Calculated properties

Q: What does PET-MAD-S 1.6 (machine-learned potential) give for Ta_Mo in ordered W0.75Mo0.25 (C2/m) (1 out of 8)?
A: The substitution energy E_sub is -0.38 eV.

Task: estimate the HSE06 result for Ge_P in ordered ZnSn0.5Si0.5P2 (I-4) (1 out of 16) (remark: doubtful: it includes the strain energy of another functional's geometry).
Answer: substitution energy E_sub 1.79 eV

Task: estimate the MS1 result for Pb_Mo in AgMoZr6 (C2/m) (1 out of 4) (remark: doubtful: it includes the strain energy of another functional's geometry).
Answer: substitution energy E_sub -0.75 eV

Task: estimate the PBEsol result for Si_Al in AlTi7 (Fm-3m) (1 out of 4).
Answer: substitution energy E_sub -0.97 eV

Task: estimate the MS1 result for Mg_Ti (site 3 of 3) in ordered Hf0.5Ti1.5AlC (P3m1) (1 out of 12).
Answer: substitution energy E_sub 2.36 eV

Task: estimate the LDA result for Ge substituting for Bi in Ag4BiSb (F-43m) (1 in 4) (remark: doubtful: it includes the strain energy of another functional's geometry).
Answer: substitution energy E_sub 0.71 eV

Task: estimate the PET-MAD-S 1.6 (machine-learned potential) result for Si_Ge in AsGe2Pd6 (P31m) (1 out of 12).
Answer: substitution energy E_sub -0.44 eV

Task: estimate the PET-MAD-S 1.6 (machine-learned potential) result for Ga_Zn (7-fold site) in Ge3La2Zn6 (P-62m) (1 out of 18).
Answer: substitution energy E_sub 0.22 eV

Q: What does HSE06 give for Cl_F in BiF4Li (I41/a) (1 out of 16)?
A: The substitution energy E_sub is 2.54 eV.

Task: estimate the HSE06 result for Ge substituting for B (site 1 of 6) in B8N3P4As (Pmm2) (1 in 32).
Answer: substitution energy E_sub 3.03 eV

Task: estimate the HSE06 result for Te_Se in ordered PbCdS1.5Se0.5 (R-3m) (1 out of 4).
Answer: substitution energy E_sub 0.65 eV

Q: What does PET-OMAD-S (machine-learned potential) give for Ge_In (site 1 of 4) in AlAs3In2 (P1) (1 out of 12)?
A: The substitution energy E_sub is 0.49 eV.

Task: estimate the SevenNet-l3i5 (machine-learned potential) result for Ba_Rb in LiRbTe (P4/nmm) (1 out of 16).
Answer: substitution energy E_sub -1.39 eV

Task: estimate the OFR2 result for Ti_V (site 1 of 2) in Mo4TaV3 (Pmmm) (1 out of 12) (remark: doubtful: it includes the strain energy of another functional's geometry).
Answer: substitution energy E_sub 0.29 eV

Q: What does r²SCAN give for Pb_Mg in GeInMg2Sr (I4mm) (1 out of 10)?
A: The substitution energy E_sub is 0.91 eV.

Task: estimate the r²SCAN result for As_P (site 1 of 2) in La5P4S (C2/m) (1 out of 12).
Answer: substitution energy E_sub 0.02 eV

Task: estimate the PBEsol result for As substituting for Si (site 2 of 2) in CaPd3Si2 (Imm2) (1 in 12).
Answer: substitution energy E_sub 0.66 eV

Task: estimate the r2SCAN+rVV10 result for P substituting for S (8-fold site) in Rb6HgS4 (P63mc) (1 in 16) (remark: doubtful: it includes the strain energy of another functional's geometry).
Answer: substitution energy E_sub 2.96 eV

Q: What does SevenNet-0+D3(BJ) (machine-learned potential) give for Te_P (next to 4 Al) in Al5GaN3P3 (P3m1) (1 out of 12)?
A: The substitution energy E_sub is 0.92 eV.

Task: estimate the r²SCAN result for Ir substituting for Hf in Hf2S (P63/mmc) (1 in 16).
Answer: substitution energy E_sub 0.70 eV

Q: What does r2SCAN+D3(BJ) give for As substituting for Bi (next to 2 S and 4 Te) in Bi2Sb4STe8 (P1) (1 in 4)?
A: The substitution energy E_sub is 0.79 eV.

Q: What does MACE-MPA-0 (machine-learned potential) give for Al_In in indium orthoniobate (P2/c) (1 out of 4)?
A: The substitution energy E_sub is -2.77 eV.

Task: estimate the HSE06 result for Lu_Ba in K2NiF4-type Ba2O4Zr (1 out of 10) (remark: doubtful: it includes the strain energy of another functional's geometry).
Answer: substitution energy E_sub 1.36 eV

Q: What does PBEsol give for As_Sb in CdFRaSb (P4/nmm) (1 out of 8)?
A: The substitution energy E_sub is -0.12 eV.

Task: estimate the PBEsol+D3(BJ) result for Hg_Cd in CdCu2SnTe4 (I-42m) (1 out of 4) (remark: doubtful: it includes the strain energy of another functional's geometry).
Answer: substitution energy E_sub 0.29 eV

Q: What does r²SCAN give for Cd substituting for Pt in L12 CrPt3 (Pm-3m) (1 in 24)?
A: The substitution energy E_sub is 0.10 eV.

Q: What does optB86b-vdW give for Pb substituting for Sb in SbAsTe3 (C2/m) (1 in 6) (remark: doubtful: it includes the strain energy of another functional's geometry)?
A: The substitution energy E_sub is -0.10 eV.

Task: estimate the r2SCAN+D3(BJ) result for Se substituting for O (next to 2 Ca and 2 Sn) in CaSnO3 (Pnma) (1 in 24).
Answer: substitution energy E_sub 5.07 eV

Q: What does MACE-MPA-0 (machine-learned potential) give for Y_Sm in ClO3SeSm (Pnma) (1 out of 4)?
A: The substitution energy E_sub is -0.09 eV.

Q: What does mBEEF give for Hf_Sc (site 2 of 5) in scandium sesquitelluride (P-1) (1 out of 16) (remark: doubtful: it includes the strain energy of another functional's geometry)?
A: The substitution energy E_sub is 1.71 eV.

Task: estimate the HSE06 result for Ni_Pt (next to 2 Pt, 4 Si, 4 Ti and 2 Zr) in ordered Zr0.5Ti0.5PtSi (Pmc21) (1 out of 8).
Answer: substitution energy E_sub 0.89 eV

Task: estimate the OFR2 result for In_Si in Sc7Si2Te2 (Imm2) (1 out of 6) (remark: doubtful: it includes the strain energy of another functional's geometry).
Answer: substitution energy E_sub 1.00 eV